At the r²SCAN+SOC level, the (100) surface of Zr4TaC4 (space group I4/m) (14.5 Å film) shows a work function of 3.22 eV.

At the LAK level, HfZr5GaBi2 (space group Amm2) shows a calculated band gap of 0.00 eV.

According to MACE-MPA-0 (machine-learned potential), MoWPt4Ni3 (space group Cm, No. 8) has a shear modulus (Hill average) of 107.4 GPa, a Young's modulus (Hill average) of 285.6 GPa, a highest zone-centre vibration of the computed cell of 214.5 cm⁻¹, an energy of mixing from W2Pt4Ni3 and Mo2Pt4Ni3 in the C2/m structure of -1.610 meV/atom, a Poisson's ratio (Hill average) of 0.329 and a longitudinal speed of sound in a polycrystal of 5.098 km/s.

At the r²SCAN+SOC level, the (100) surface plane of VNbO4 (space group Cmm2, No. 35) (d_slab = 6.6 Å) shows a work function of 4.87 eV.

At the r²SCAN+rVV10+SOC level, a neutral missing Se atom (v_{Se}) in HgZn3S3Se (space group R3m, No. 160) (relative to the pure elements, supercell of 32 atoms) (remark: doubtful: it includes the strain energy of another functional's geometry) shows a defect formation energy of 2.50 eV.

At the DFT (r2SCAN) level, Ga2AlB5N8 (space group R3m) shows a lattice constant a of 2.793 Å and a lattice constant c of 55.24 Å.

According to SOGGA, a W-on-Mo substitution (W_{Mo}) in TaMoSi2C4 (space group P3m1, No. 156) (1 in every 4 substituted) has a density of states within about 0.4 eV of the Fermi level of 0.337 states/eV per atom.

At the hybrid DFT (HSE06) level, a film with its surfaces parallel to the (11-20) planes of RhPd (around 10 angstroms thick, outermost palladium swapped out for gold) shows a work function of 4.88 eV.

According to PBEsol+D3(BJ), MgCuAgI4 (space group I-4, No. 82) has a hole mass (harmonic mean over directions) of 0.614 m_e, a shear modulus (Hill average) of 7.96 GPa, a Young's modulus (Hill average) of 21.78 GPa, a highest zone-centre vibration of the computed cell of 273.2 cm⁻¹, an energy of mixing from MgCu2I4 and MgAg2I4 in the I-42m structure of -1.637 meV/atom and a Poisson's ratio (Hill average) of 0.367.

At the DFT (r2SCAN) level, the (010) surface plane of MgRuGa2 (space group P2_1/c, No. 14) (d_slab = 7.4 Å) shows a density of states within about 0.2 eV of the Fermi level of 0.430 states/eV per atom.

At the DFT (PBEsol) level, a neutral missing Cd atom (v_{Cd}) (site 6 of 6) in ordered CdS0.5Se0.5 (space group Pmm2, No. 25) (relative to the pure elements, supercell of 32 atoms) shows a defect formation energy of 3.27 eV.

At the PBEsol+D3 level, a Bi-on-Ge substitution (Bi_{Ge}) in germanium disulphide (space group P4_2/nmc, No. 137) (1 in every 8 substituted) (remark: doubtful) shows a net spin moment of the cell of 0.227 μB and a largest spin moment on one atom of 0.027 μB.

According to vdW-DF-cx, a Cd-on-Cu substitution (Cd_{Cu}) (site 3 of 3) in Ni6Cu5Al (space group Immm, No. 71) (1 in every 15 substituted) has a density of states within about 0.4 eV of the Fermi level of 1.049 states/eV per atom.

At the SevenNet-0 (machine-learned potential) level, Y2Sb (space group I4/mmm) shows a volume of 28.4 Å³ per atom.

At the DFT (r2SCAN) level, ordered Hf0.5Zr0.5Ga (space group Cc, No. 9) shows a lattice constant a of 5.442 Å, a lattice constant b of 5.442 Å and a lattice constant c of 10.52 Å.

At the hybrid DFT (HSE06) level, a neutral Rb-on-Fr antisite defect (Rb_{Fr}) in Fr2RbNbTe4 (space group I-42m, No. 121) (32-atom simulation cell) shows a calculated widest gap near the Fermi level of 1.920 eV and a calculated gap between filled and empty levels of 1.920 eV.